Computed values

Calculations on the reaction SiH4(g) + H* → SiH3* + H2(g) (exchange with a surface group; the molecule's Si atom gives one of its own H atoms to the leaving group, and takes the surface's) at a surface Si atom on H-covered Si(001)-2×1 (2.36 nm² cell) with r²SCAN+rVV10 yield a ZPE shift of the forward reaction barrier, from the adsorbed state of -0.13 eV, a zero-point energy correction to the transition-state energy relative to the separated reactants of -0.09 eV, a change in zero-point energy on adsorption, before reaction of 0.04 eV and a ZPE(separated products) − ZPE(separated reactants) of -0.10 eV. With HSE06-D3(BJ)//r²SCAN+rVV10, we obtain for the reaction H* + H* → H2(g) (recombinative desorption) at neighbouring atoms of two dimers in one row (Si-H and Si-H) on otherwise bare Si(001)-2×1 with one C atom in the nearest like top site that isn't bonded to the site (2.36 nm² simulation cell) (remark: not checked against measurements; a bare dimer is flat rather than buckled in some state; a state with two lone dangling bonds may have a lower, spin-polarized form; includes a rearrangement after desorption) an E_des of the gaseous product of -0.15 eV. With rev-vdW-DF2, we obtain for Co(CO)3(NO) on Co/Si-terminated CoSi(100) with 6.8 preadsorbed Cl atoms/nm² (periodic surface cell of 1.17 square nanometres) (remark: the surface itself rearranges; a bond is so stretched that an adsorbate may be little more than its pieces; the layer rearranges into a higher form than its reference, and a lower one may exist) a nearest surface Co distance from adsorbate O of 1.99 Å, a longest carbon-oxygen bond length in the adsorbate of 1.16 Å, a cobalt–carbon bond length in the adsorbate of 1.76 Å, a cobalt–nitrogen bond length in the adsorbate of 1.93 Å and a nitrogen–oxygen bond length in the adsorbate of 1.56 Å. With ωB97M(2) with measured sublimation enthalpies, we obtain for the reaction Rh(EtCp)(CO)2(g) → Rh(s) + cyclo[C(CHCH3)CHCHCHCH](g) + 2 CO(g) + 1/2 H2(g) (remark: the same calculation in ωB97M-V missed its lab check) an enthalpy change of the reaction at 298 K of 2.21 eV. With HSE06+rVV10 on r²SCAN+rVV10 geometries, we obtain for isolated Na atom on a suspended pristine 1H-WSe2 monolayer (adatom binding site, substrate supercell of 81 atoms) (remark: the spin state depends on the k-mesh) a highest occupied level relative to vacuum on the atom side of -3.10 eV and a LUMO level, with the atom-side vacuum level as zero of -2.83 eV. Calculations on Al on In's site in bixbyite In2O3 (Ia-3) (S6-symmetric In site, neutral, 1e20 defects/cm³) with PBEsol (partly with r²SCAN force constants) + T-matrix and Boltzmann transport (remark: the same calculation in r2SCAN missed its lab check) yield a mean defect scattering rate of 0.5 THz phonons of 0.015 ns⁻¹, a mean defect scattering rate of 1 THz phonons of 0.23 ns⁻¹, a mean defect scattering rate of 1.5 THz phonons of 1.2 ns⁻¹, a mean defect scattering rate of 2 THz phonons of 4.0 ns⁻¹, a mean defect scattering rate of 3 THz phonons of 27 ns⁻¹ and a mean defect scattering rate of 4 THz phonons of 38 ns⁻¹. With DFT (PBEsol), we obtain for Ba3Ga2Al3 (P63/mmc) (DFT-r2SCAN optimised crystal structure) a mean Fermi velocity v_F of 3.96 ×10⁵ m/s. Calculations on Hacac on Mo(110) (Hacac: acetylacetone (enol)) with r²SCAN+rVV10//rev-vdW-DF2 (remark: the same calculation in rev-vdW-DF2 missed its lab check) yield an adsorbate binding energy (negative = attractive) of -2.93 eV and an E_form (ref. CH4(g), H2O(g), H2(g)) of 3.09 eV.